Computed values

When NiTeO4 (P21/c) (temperature: 300, grain: 20) is calculated with Boltzmann equation in r²SCAN+U, the mean fractional linewidth ⟨Γ/ω⟩ at T = 300 K from the r2SCAN+U phonon Boltzmann equation is 0.91 % and the relative contribution of phonon coherences to the lattice thermal conductivity at 300 K (BTE, r2SCAN+U) is 1.13 %. We ran Boltzmann equation in r²SCAN+U+rVV10 on SrCu₃Mn₄O₁₂ (Im3̄) and found that its mean fractional linewidth ⟨Γ/ω⟩ at T = 300 K from the r2SCAN+U phonon Boltzmann equation is 0.80 %. We ran Boltzmann equation in r²SCAN+U on LaMoO₃ (Pnma) (temperature: 300) and found that its mean fractional linewidth ⟨Γ/ω⟩ at T = 300 K from the r2SCAN+U phonon Boltzmann equation is 2.20 % and its relative contribution of phonon coherences to the lattice thermal conductivity at 300 K (BTE, r2SCAN+U) is 7.00 %. When CuMnCl₃ (C2/m) (temperature: 300) is calculated with Boltzmann equation in r²SCAN+U+rVV10, the mean fractional linewidth ⟨Γ/ω⟩ at T = 300 K from the r2SCAN+U phonon Boltzmann equation is 6.97 % and the relative contribution of phonon coherences to the lattice thermal conductivity at 300 K (BTE, r2SCAN+U) is 12.77 %. When Ni₃₄Re₃O₄₀ (I4/mmm) is calculated with Boltzmann equation in r²SCAN+U, the mean fractional linewidth ⟨Γ/ω⟩ at T = 300 K from the r2SCAN+U phonon Boltzmann equation is 1.74 %. When Fe₁₄O₁₅ (P1̄) is calculated with Boltzmann equation in r²SCAN+U, the mean fractional linewidth ⟨Γ/ω⟩ at T = 300 K from the r2SCAN+U phonon Boltzmann equation is 3.19 %. When Cu₂MgSiO₅ (C2/m) (temperature: 300) is calculated with Boltzmann equation in r²SCAN+U, the mean fractional linewidth ⟨Γ/ω⟩ at T = 300 K from the r2SCAN+U phonon Boltzmann equation is 2.36 % and the relative contribution of phonon coherences to the lattice thermal conductivity at 300 K (BTE, r2SCAN+U) is 7.05 %. We ran Boltzmann equation in r²SCAN+U on MgNi2F6 (P42/mnm) (temperature: 300, grain: 20) and found that its mean fractional linewidth ⟨Γ/ω⟩ at T = 300 K from the r2SCAN+U phonon Boltzmann equation is 1.30 % and its relative contribution of phonon coherences to the lattice thermal conductivity at 300 K (BTE, r2SCAN+U) is 3.59 %.